Calculated properties

[r²SCAN+rVV10] SiOCH, modeled as methylated amorphous SiO2 with 2.8 Si-CH3 and 1.4 OH per nm², triisobutylaluminium adsorbed, 1.45 nm² cell (remark: not checked against measurements; crowded by its periodic images; one patch of a glass that a learned potential made; the slab may have a lower form): energy change on adsorption of the intact molecule (negative if bound) = -1.30 eV
[r²SCAN+rVV10//rev-vdW-DF2] AlHCl2 on the Al/Sc-terminated (111) surface of Al3Sc (remark: the same calculation in rev-vdW-DF2 missed its lab check on binding energies): harmonic Gibbs free energy of adsorption at 10 Pa and 200 °C = -0.52 eV, harmonic Gibbs free energy of adsorption at 10 Pa and 300 °C = -0.27 eV, harmonic Gibbs free energy of adsorption at 10 Pa and 400 °C = -0.03 eV
[RPBE//rev-vdW-DF2] *CHC + *O → *C2 + *OH on Pt(111): activation energy relative to the separately adsorbed reactants = 1.44 eV
[B3LYP-D4/C-PCM] first intermediate in the aqueous cleavage of the Si-N bond of Si(NH2)2F-NHSiH3 (a cluster model of silicon nitride) by water (helped by NH4⁺), 3 further explicit waters, etchant at 1 mol/L, associative path; at this point: adduct: Si-N bond distance (bond to the leaving group) = 1.732 Å, Si-O bond length (entering group) = 1.962 Å, angle between the newly formed bond and the leaving-group bond = 88 degrees
[LAK on r²SCAN geometries] ZnO:Al (P6₃mc) with [Al] = 5.9×10²⁰ cm⁻³ (1.39% of Zn sites), periodic array of neutral dopants, at the undoped r2SCAN lattice, no spin-orbit coupling (remark: not checked against measurements): cell volume times rms matrix element of the dopant potential between conduction states separated by 0.40 Å⁻¹ and lying 0.54 eV from the band edge = 45 eV Å³
[r²SCAN+rVV10] bare W(110), inhibitor layer of butylamine (bound by BuNH2 → C4H10N* + ½ H2), 1.48 nm² cell (remark: this method missed its lab check on layers' densities and losses; this form may be reached only by further steps): differential adsorption reaction energy per molecule, 0 → 0.7 molecules/nm² (negative = exothermic) = -1.80 eV, differential adsorption reaction energy per molecule, 0.7 → 1.3 molecules/nm² (negative = exothermic) = -1.77 eV, differential adsorption reaction energy per molecule, 1.3 → 2 molecules/nm² (negative = exothermic) = -1.75 eV, differential adsorption reaction energy per molecule, 2 → 2.7 molecules/nm² (negative = exothermic) = -1.77 eV, differential adsorption reaction energy per molecule, 2.7 → 3.4 molecules/nm² (negative = exothermic) = -1.66 eV, differential adsorption reaction energy per molecule, 3.4 → 4 molecules/nm² (negative = exothermic) = -1.81 eV
[transition-state theory on HSE06-D3(BJ)//r²SCAN+rVV10] bare Ge(111), with adatoms and rest atoms (2×2), etch step NF3(g) → F (on 1 Ge) + NF2 (near the surface, with no covalent bond to it) (NF3 breaking its N-F bond), 1.66 nm² cell (remark: not checked against measurements; the path was followed in a higher electronic state): log10 of the rate of passing over the activation barrier in s⁻¹ per available site, gas reactant at 1 Torr, 25 °C = -6.3, log10 of the rate of passing over the activation barrier in s⁻¹ per available site, gas reactant at 1 Torr, 250 °C = -2.4, log10 of the rate of passing over the activation barrier in s⁻¹ per available site, gas reactant at 1 Torr, 600 °C = -0.1, log10 k_ads→TS (s⁻¹) at 25 °C, adsorbed state as reactant = 1.6, log10 k_ads→TS (s⁻¹) at 250 °C, adsorbed state as reactant = 6.2
[r²SCAN+rVV10] 6-atom Au cluster on TiN(111) terminated by a complete NH layer at the positions of the next N layer, lowest heaped or upright form (remark: an idealized termination): shortest Au-Au internuclear distance in the cluster = 2.61 Å, nearest-neighbor distance to a surface N atom = 2.20 Å, overall charge state of the cluster from Bader charge analysis = -0.31 e, net spin magnetisation of the cluster by Hirshfeld partitioning = 0.0 μ_B, adhesion energy relative to the free cluster frozen in its supported geometry (positive = bound) = 2.27 eV
[r2SCAN] wurtzite Al0.67Sc0.33N with Mg on 4.17% of the cation sites and O on 4.17% of the anion sites, stress-free, one quasi-random Al30Sc16Mg2N46O2 cell: static dielectric constant perpendicular to c at fixed strain = 9.35, static dielectric constant along c at fixed strain = 13.66
[RPBE] CuAl2 (copper dialuminide) (space group I4/mcm), Ta_Cu center (remark: not checked against measurements): defect formation energy relative to the lowest-energy Ta site at the Cu-rich limit where a native defect becomes spontaneous = 1.72 eV, defect formation energy relative to the lowest-energy Ta site at the Al-rich limit where a native defect becomes spontaneous = 0.58 eV, E_f − E_f,min for Ta sites at mid-range chemical potentials = 1.15 eV
[ωB97M(2) with measured sublimation enthalpies and rev-vdW-DF2's formation energy of the solid] reaction Ti(N(CH3)2)2Cl2(g) + 3 SiH3N(CH3)2(g) → TiSi2(s) + 5 CH3NCH2(g) + SiCl2(g) + 7 H2(g) (remark: the same calculation in ωB97M-V missed its lab check): heat of reaction at 298 K (ΔH) = 7.64 eV
[HSE06 on r²SCAN geometries] amorphous-phase InGaZnO4, Ga atom (bonded to 5 O; 2.31 Å from the defect) at interstitial H (charge -1; as a hydroxyl; nearest metals Zn at 2.3 Å, Ga at 2.3 Å, Ga at 2.5 Å, Ga at 2.6 Å and Zn at 2.9 Å) (remark: such values missed their lab check; a learned potential made the glass; it may ionize in a larger cell; metals trap two of the electrons, and in HSE06 such forms are almost never as stable as charge +1): ⁷¹Ga quadrupolar coupling constant C_Q = -22.6 MHz
[HSE06-D3(BJ)//r²SCAN+rVV10] a-TiO2 with a surface OH coverage of 4.1 per nm², reaction C6H11O* + H* → C6H12O at a full inhibitor layer of 3-hexyne (bound by hexyne + H* → C6H11*; 2.7 per nm²), 1.46 nm² cell (remark: r2SCAN+rVV10 missed its lab check on layers' densities and losses; one patch of a glass that a learned potential made): activation energy Ea = 0.95 eV, ΔE_rxn (adsorbed products) = 0.75 eV, reaction energy including product desorption = 2.23 eV, desorption energy of the gaseous by-product = 1.48 eV
[PBE0-D3(BJ)] gaseous [GaH2F]2: permanent electric dipole moment = 0.01 D, energy of the highest occupied molecular orbital = -8.78 eV, calculated HOMO-LUMO energy gap = 7.88 eV, ZPE = 88.8 kJ/mol, S°_298 = 334 J/(mol K), harmonic wavenumber of the most intense infrared absorption = 2068 cm-1
[scalar-relativistic r²SCAN] an isolated pair of neutral Cd and Hg atoms, lowest electronic state found, the interaction energy over the bare nuclei's repulsion (remark: not checked against measurements): interatomic screening function at 2.6 Å separation = 1.29e-05, interatomic screening function at 2.8 Å separation = 2.03e-06, interatomic screening function at 3 Å separation = -2.8e-06
[r²SCAN+rVV10] rocksalt-structured Ga0.75Sc0.25N with substitutional Y at a cation fraction of 16.7%, stress-free, one quasi-random Ga28Sc12Y8N48 cell (remark: this method missed its lab check): energy difference from the wurtzite phase, E − E_wurtzite = 280.6 meV per formula unit
[LAK on r²SCAN geometries] amorphous In-Ga-Zn oxide (In:Ga:Zn = 4:2:3), Ga atom (bonded to 5 O at 1.83 to 2.17 Å), defect-free, quenched sample 2 (remark: such values missed their lab check; a learned potential made the glass): ⁷¹Ga quadrupolar coupling constant C_Q = 14.6 MHz
[LAK on r²SCAN geometries] Ge (Fd-3m) doped with 1.56 at.% substitutional Bi (6.8×10²⁰ cm⁻³), periodic array of neutral dopants, at the undoped r2SCAN lattice, no spin-orbit coupling, conduction band edge taken at L (remark: the same calculation in HSE06 missed its lab check; the sampled k-points may miss some valleys): blue shift of the absorption edge of the undoped host at the same electron concentration in jellium = 0.363 eV, m*e,opt of the undoped host at matched carrier density with jellium compensation = 0.180 m_0, Drude plasma frequency of the pristine host with the same electron concentration and a uniform compensating background = 2.29 eV
[RPBE//rev-vdW-DF2] the reaction N2O* → N2* + O* on Rh(111): transition-state level on the energy profile, with the gas-phase reactant as zero = 0.39 eV
[PBEsol] In-doped orthorhombic Pbcn HfO2 with 12.5% of cation sites doped and charge-compensating O vacancies on 3.12% of O sites, stress-free, one quasi-random Hf28In4O62 cell (remark: not checked against measurements): shortest axis of the pseudocubic unit cell = 4.932 Å, intermediate pseudocubic lattice parameter = 5.216 Å, largest of the three pseudocubic cell lengths = 5.692 Å
[HSE06] InP (indium phosphide), V_In center, charge 0, spin 1/2, about Cs symmetry, nucleus: P with 4 In at 2.55 to 2.59 Å, 2.59 Å from the atom with the most spin (remark: a lower, rearranged state exists; the state is in doubt): site spin magnetisation (Voronoi-cell integration) = 0.063 electrons, s contribution to the site's PAW-sphere spin magnetisation = 0.008 electrons, p-orbital spin population in the atom's PAW sphere = 0.027 electrons, d contribution to the site's PAW-sphere spin magnetisation = 0.001 electrons
[r²SCAN on r²SCAN+rVV10 geometries] bare CoSi2(111) slab whose topmost trilayer is Si–Co–Si, surface Co atom (bonded to 7 Si, and to Cl of the adsorbate; 0.5 Å below the adsorbate-free surface's top heavy atom) beside reacted BCl3 (split into BCl2 (on Co and Si) and Cl (on Co and Si)), coverage 0.91 per nm² (remark: other products may be lower): Co Bader charge (ground state) = -0.78 e, final-state partial charge on Co from Bader analysis, including the charge of the core hole = -0.54 e
[r²SCAN + spin-orbit coupling + Boltzmann transport with a constant relaxation time] SrAl2Si2 (space group P-3m1), r2SCAN structure (remark: the same calculation in r2SCAN missed its lab check on Hall coefficients for a constant mean free path; the mean Hall coefficient's sign depends on the scattering that is assumed; so anisotropic that a polycrystal's value can lie far from the mean): ordinary RH at 295 K (H ∥ a, low-field limit, negative if electron-like) = -9.06 ×10⁻¹⁰ m³/C, low-field ordinary Hall coeff. (295 K, B ∥ c, n-type negative) = 9.77 ×10⁻¹⁰ m³/C, ordinary RH at 295 K (low-field limit, directional average, negative if electron-like) = -2.78 ×10⁻¹⁰ m³/C
[rev-vdW-DF2] CH3CH2O adsorbed on Ir(111) (remark: this method missed its lab check): formation energy relative to CH4(g), H2O(g) and H2(g) = 1.48 eV
[harmonic transition-state theory on rev-vdW-DF2] *Al(CH3)2F → *Al(CH3)2 + *F on the Al/Rh-terminated RhAl(110) facet (remark: this method missed its lab check on barriers): log10(k1/s⁻¹), forward step, T = 200 °C = 5.3, log10(k1/s⁻¹), forward step, T = 300 °C = 6.9, log10(k1/s⁻¹), forward step, T = 400 °C = 8.1, common logarithm of the rate constant of the back reaction in s⁻¹ per site, at 300 °C and unit coverages = 12.7, log10 of the fraction of gas-phase collisions with the surface that lead to reaction at 300 °C = 0.0
[r²SCAN+rVV10] HfO2 in the polar orthorhombic Pca2_1 structure with Ce replacing 12.5% of the cations, the dopants filling adjacent (001) cation planes of the polar phase in turn, stress-free, Hf28Ce4O64 cell: average Bader charge of Ce = 2.41 e, average Bader charge of Hf = 2.73 e, average Bader charge of O = -1.35 e
[r2SCAN] a-In–Ga–Zn–O with cation ratio In:Ga:Zn = 2:1:2, O atom (bonded to 1 In, 1 Ga and 1 Zn; to 1 In, 2 Ga and 1 Zn without the defect; 1.58 Å from the defect) at an O vacancy holding two H (charge +2; as one H on metal and a hydroxyl; the missing O was bonded to 2 In, 1 Ga and 1 Zn; nearest metals Zn at 1.9 Å, In at 2.2 Å, Ga at 2.4 Å, In at 2.6 Å and Zn at 3.2 Å) (remark: such values missed their lab check; a learned potential made the glass): ¹⁷O quadrupole coupling C_Q (eQV_zz/h) = -3.48 MHz, electric-field-gradient (EFG) asymmetry η = 0.53
[r2SCAN] NiSi (space group Pnma), free-standing 0.74 nm diameter [001] nanowire, 20 atoms per repeat, as Ni10Si10, 300 K, current along the wire (remark: not checked against measurements; partly reconstructed from the ideal cut; very sensitive to the Fermi level): ballistic conductance = 3.05 G₀, conductance per unit cross-section in the ballistic limit = 0.553 ×10¹⁵ S/m², (G_bal/A)/(G_bal/A)_bulk = 1.10, σ/σ_bulk (same constant τ) = 0.504
[HSE06 on r²SCAN geometries] amorphous-phase In2O3, In atom (neighbours O at 2.09, 2.10, 2.16 and 2.18 Å; nearest metal In at 3.31 Å; 1.98 Å from the defect) with the most spin in its sphere at an O vacancy (charge +1; the missing O was bonded to 4 In; nearest metals In at 2.0 Å, In at 2.2 Å, In at 2.3 Å, In at 2.7 Å and In at 3.4 Å) (remark: a learned potential made the glass; it may ionize in a larger cell; this form is never the stable one in HSE06): atomic s spin population ρs in the PAW sphere = 0.067 electrons, p-orbital spin population in the atom's PAW sphere = 0.044 electrons, net spin of d character in the atom's projector augmented-wave sphere = 0.008 electrons
[DD-PBE0] oxygen vacancy in amorphous In–Ga–Zn–O (In:Ga:Zn = 1:3:2), 168-atom sample no. 2, Fermi level at the conduction band minimum, against ½O2 (remark: a learned potential made the glass; not checked against measurements): formation energy of the most favorable site in the 0 charge state = 2.73 eV
[scalar-relativistic PBE0] K–Os pair (neutral atoms, isolated), lowest electronic state found, relative to the separate atoms (remark: not checked against measurements): pair potential V(r) at r = 0.3 Å = 8279.4 eV, pair potential V(r) at r = 0.35 Å = 5541.4 eV, pair potential V(r) at r = 0.4 Å = 3818.2 eV, pair potential V(r) at r = 0.45 Å = 2683.5 eV, pair potential V(r) at r = 0.5 Å = 1931.8 eV, pair potential V(r) at r = 0.6 Å = 1071.6 eV
[PBEsol] Hf-substituted perovskite SrTiO3 (1 Hf on Ti sites per 4 formula units), (111) film at 0% biaxial strain, space group P1 (remark: not checked against measurements; for one orientation of the dopants): minimum Γ-point optical phonon wavenumber (20-atom cell, without LO/TO splitting) = 35 cm-1, Gamma-point frequency of the top optical branch (20-atom cell, nonanalytic term omitted) = 828 cm-1